First-principles data

## θ-Al2O3 (space group C2/m), Hf-Mg pair (Hf_{Al}–Mg_{Al}), energetically preferred configuration in each charge state
HSE06 results
remark: not checked against measurements
lowest eigenvalue of the elastic dipole tensor in charge state 0 (positive for lattice expansion): 17.8 eV
intermediate eigenvalue of the elastic dipole tensor in charge state 0 (positive for lattice expansion): 21.1 eV
highest principal component of the elastic dipole tensor, P_max (charge state 0, positive for expansion of the host): 22.1 eV

## clean W(110), ordered monolayer of the phosphonic acid C18H39O3P (R-PO(OH)2 → RPO3H* + ½ H2, R = octadecyl), surface density 4.04 molecules per nm², 2 in each cell
r2SCAN+rVV10 on rev-vdW-DF2 geometries results
remark: not checked against measurements
ΔE_rxn per molecule (vs uncoated surface + gas, negative if favourable): -4.38 eV
work function Φ of the uncoated substrate: 5.02 eV

## Nb on Mo's site beside P on S's site in free-standing monolayer 2H-MoS2
r2SCAN+rVV10 results
remark: not checked against measurements
formation energy when neutral (from bcc Nb, black P, bcc Mo and α-S): 1.72 eV

## reaction 2 Al(CH3)3(g) + 1/2 [NiCl2]2(g) → Ni(s) + 2 Al(CH3)2Cl(g) + 2 CH3(g)
r2SCAN+rVV10//rev-vdW-DF2 results
remark: this method missed its lab check, putting depositions too far uphill
electronic reaction energy ΔEr: 0.26 eV
reaction free energy at 200 °C with each gas at 1 bar: -0.76 eV
reaction free energy at 300 °C with each gas at 1 bar: -0.94 eV
reaction free energy at 400 °C with each gas at 1 bar: -1.12 eV

## CHCHCCHCHCHCC(ads) → CHCCHCHCHCC(ads) + CH(ads) on Rh(100)
optB88-vdW//rev-vdW-DF2 results
remark: not checked against measurements
reaction energy for separately adsorbed reactants and products: -0.42 eV

## α-quartz SiO2(0001) with 9.7 geminal silanols per nm², after 6.3 exchanges per nm² of OH for Cl, one impact of a neutral 50 eV Ar atom, incident along the normal, on a line that passes 1.52 Å from Cl 0.7 Å above the top and 1.33 Å from O 2.2 Å below the top, slab at 0 K, depths below the host's highest atom, negative above it
r2SCAN molecular dynamics results
remark: the total energy wasn't well conserved; one trajectory, not a mean
slab kinetic energy at 0.8 fs: 0.00 eV
slab kinetic energy at 5 fs: 0.00 eV
slab kinetic energy at 9.2 fs: 0.00 eV
slab kinetic energy at 13.4 fs: 0.08 eV
slab kinetic energy at 17.7 fs: 0.99 eV
slab kinetic energy at 22.2 fs: 3.81 eV

## GaAs(110), with one OH on each top Ga and one H on each top As, band of the umbrella of CH3 bonded to Si (3 modes per cell) at the reacting site after the step O-H* + SiMe3(NMe2) → O-SiMe3* + HNMe2, 1.4 nm² cell
PBEsol results
remark: not checked against measurements; the product may have lower forms; rough, from few k-points
total in-plane IR intensity per cell (both components added): 110 km/mol

## fluorinated MgO(111) (13.1 nm⁻² bridging F) after adsorption of 4.4 nm⁻² HF, 0.92 nm² slab cell
r2SCAN+rVV10 results
remark: a rebuilt layer, which a real surface needn't reach
number of cleaved back bonds in the supercell: 16

## wurtzite GaN (space group P63mc), Li-Sc pair (Li_{Ga}–Sc_{Ga}), charge 0, spin 1, about Cs symmetry, nucleus: Ga with 4 N at 1.93 to 1.95 Å, 1.95 Å from the atom with the most spin, mean of 2 alike
r2SCAN on HSE06 geometries results
⁶⁹Ga quadrupolar coupling constant CQ: 11.9 MHz
integrated spin magnetization in the atom's Voronoi volume: -0.007 electrons

## Mo3Si (space group Pm-3n), C interstitial, energetically preferred site, surrounded by 1 Si and 1 Mo, C chemical potential from diamond
r2SCAN results
remark: not checked against measurements
solution energy E_sol excluding zero-point energy: 3.60 eV

## β-Si3N4(0001) with 6.0 NH2 and 6.0 NH per nm², band of the scissor of NH2 bonded to Hf and Si (2 modes per cell) at the reacting site after the step N-H* + N-Hf(NH2)3* → (N)2Hf(NH2)2* + NH3 (earlier: HfCl4 binds at N-H and loses Cl as HCl, then NH3 replaces the grafted group's Cl with NH2, releasing HCl (three times)), 1.5 nm² cell
rev-vdW-DF2 results
remark: not checked against measurements; the product may have lower forms
IR band intensity per simulation cell (electric field along the surface normal): 6.4 km/mol

## tetragonal TiSrO3, Al-for-Ti substitution, total magnetization (μB): 2 for q = +1, 1 for q = 0
HISS results
remark: one charge is never the lowest (negative U); depends on the cell's size; may include a distortion of the host itself; from an extrapolated curve; such values missed their lab check
E_rel (q = +1, from the q = 0 geometry): 1.32 eV
Huang–Rhys factor on the q = +1 potential energy surface, starting from the q = 0 structure: 31

## amorphous In-Ga-Zn oxide (In:Ga:Zn = 2:1:1), Ga atom (bonded to 4 O; 2.45 Å from the defect) at interstitial H (charge +1; as a hydroxyl; nearest metals Ga at 2.4 Å, Ga at 2.6 Å, Ga at 2.8 Å, In at 3.1 Å and Zn at 3.1 Å)
LAK on r2SCAN geometries results
remark: such values missed their lab check; a learned potential made the glass
⁷¹Ga quadrupole coupling C_Q (eQV_zz/h): -24.9 MHz

## zinc-blende BN, C-Si pair (C_{N}–Si_{B}), charge 0, atom: C with 3 B at 1.55 Å and 1 Si at 1.69 Å, part of the defect
r2SCAN results
ground-state partial charge on carbon from Bader analysis: -2.63 e

## amorphous LaAlO3, reaction La-O + HBr → La-Br + H-O of one molecule with one La-O bond, at one 2.45 Å bond picked for a low transition state, with the attacked La bonded to 7 O, and the leaving O to 1 Al and 2 La at angles of 96° and 122° to the bond
rev-vdW-DF2 on r2SCAN+rVV10 geometries results
remark: the same calculation in r2SCAN+rVV10 missed its lab check on reaction energies; a learned potential made the glass; other bonds change too; the search is unsure in glasses with a metal; the molecule falls apart with no barrier; the attacked bond doesn't fully break; includes a lasting rearrangement of the glass
energy change on reaction, starting from the free gas and the gas-free glass (negative when favoured): -0.72 eV

## initially clean a-HfO2 carrying 15.1 HF per square nanometre, recoil ejection of HfF3 from the surface, 14.88 eV recoil of HfF3 as a whole along the outward surface normal, 3 Hf-F bonds to the surface, Hf 1.54 Å below the highest atom, 1.19 nm² cell, 0 K, single trajectory, departing fragment = kicked atoms plus any ligands still attached, minus any atoms that broke away
r2SCAN molecular dynamics results
remark: may be off, as the trajectory didn't conserve energy well; a learned potential made the glass
sum of the atomic-sphere magnetic moments of the departing fragment at 14.8 fs: 0.00 μ_B
sum of the atomic-sphere magnetic moments of the departing fragment at 31.3 fs: 0.00 μ_B
sum of the atomic-sphere magnetic moments of the departing fragment at 47.8 fs: 0.00 μ_B
sum of the atomic-sphere magnetic moments of the departing fragment at 67.3 fs: 0.00 μ_B
sum of the atomic-sphere magnetic moments of the departing fragment at 88.3 fs: 0.00 μ_B
sum of the atomic-sphere magnetic moments of the departing fragment at 110.8 fs: 0.00 μ_B